r2SCAN predicts that LaNi2Ge2 (100) (space group No. 139) (8.3 Å film) has an average nearest-neighbour interatomic distance of 2.453 Å, a vertical distance between the film's topmost and bottommost nuclei of 6.620 Å and a minimum atomic pair distance r_min of 2.312 Å.
r2SCAN predicts that TiNbCu4 (110) (space group No. 38) (7.7 Å film) has a DOS within ~0.2 eV of EF of 0.674 states/eV per atom.
PBE gives tantalum(V) oxide (010) (space group No. 59) (6.6 Å film) an average nearest-neighbour interatomic distance of 1.939 Å, a vertical distance between the film's topmost and bottommost nuclei of 4.564 Å and a minimum atomic pair distance r_min of 1.892 Å.
PBEsol gives MgCdZnO3 (space group No. 156) a mean atomic volume of 13.2 A^3/atom.
PBE predicts that a film, in (0001) orientation, of vanadium disilicide (about 11 Å thick, with Ti for the outermost V) (remark: doubtful) has a work function φ of 3.56 eV.
r²SCAN+D3(BJ) gives Sn3Se2S4 (space group No. 2) a lattice parameter a of 6.431 Å, a b of 6.431 Å, a unit-cell parameter c of 7.090 Å, a crystal density of 4.910 g/cm^3, an average nearest-neighbour interatomic distance of 2.594 Å and an average layer-to-layer distance of 6.064 Å.
CHGNet 0.3.0 (machine-learned potential) gives CoNiZrTiO6 (space group No. 146) an arithmetic mean of the Voigt and Reuss shear moduli of 39.26 GPa, a Young's modulus (Voigt–Reuss–Hill average) of 105.9 GPa, a c11 of 197.6 GPa, a c12 of 112.3 GPa, a c13 of 78.79 GPa and a c33 of 144.3 GPa.
PET-OMat-S+D3(BJ) (machine-learned potential) predicts that a Ge dopant on a B site (Ge_B) (site 3 of 3) in AlBP2 (space group No. 156) (1 in 9) has a substitutional energy of -0.07 eV.